First-principles data

compound  space group  functional  remark  result
Cs2NpF6  P-3m1  r2SCAN meta-GGA  -  elastic constant (C11) 37.9 GPa; elastic constant (C12) 17.4 GPa; elastic constant (C13) 17.1 GPa; elastic constant (C33) 31.4 GPa; elastic constant (C44) 14.7 GPa; elastic constant (C14) -1.4 GPa
Sr5(BO3)3Br  C2221  HSE06 hybrid DFT  -  calculated band gap 5.6 eV
Y4ScAl5  P4/mmm  r2SCAN meta-GGA  -  mean Bader charge (Y) 1.33 e; mean Bader charge (Sc) 1.29 e; mean Bader charge (Al) -1.32 e
Pd2Pt4Bi  C2/m  r2SCAN meta-GGA  metallic, and in good metals electrons carry most of the heat  bulk over shear modulus 6.83; longitudinal sound speed 3.60 km/s; transverse sound speed 1.26 km/s; mean sound speed 1.43 km/s; Debye temperature 168 K; minimum lattice thermal conductivity 0.53 W/(m K)
Pd2ZrO6  P-31m  r2SCAN meta-GGA  -  shear modulus 92.9 GPa; Young's modulus 244 GPa; Poisson ratio 0.31; density 6.53 g/cm³; hydrostatic bulk modulus 212 GPa; universal anisotropy index 0.77
Mo2CrPtN  P4/mmm  r2SCAN meta-GGA  -  calculated band gap with spin-orbit coupling 0.00 eV
YbThGe2O7  C2  r2SCAN meta-GGA  -  states at the Fermi level 0.30 per eV per atom
Ni6IrPt  P4/mmm  r2SCAN meta-GGA  -  mean interband ε2 from 800 to 2500 nm 44
C14 HoMg2  -  r2SCAN meta-GGA  -  interband ε2 (0.5 eV) 115; interband ε2 (0.75 eV) 59; interband ε2 (1 eV) 34; interband ε2 (1.25 eV) 18; interband ε2 (1.5 eV) 10; interband ε2 (2 eV) 9.4
Mg6PtSn2  Immm  r2SCAN meta-GGA  -  states at Fermi level with spin-orbit coupling 0.40 per eV per atom
Sr2Pt4Ga3Bi  P-4m2  r2SCAN meta-GGA  -  volume 21 Å³/atom
Sr2PtN2  I4/mmm  r2SCAN meta-GGA  -  elastic constant (C11) 124 GPa; elastic constant (C12) 45.9 GPa; elastic constant (C13) 42.2 GPa; elastic constant (C33) 209 GPa; elastic constant (C44) 32.1 GPa; elastic constant (C66) 53.4 GPa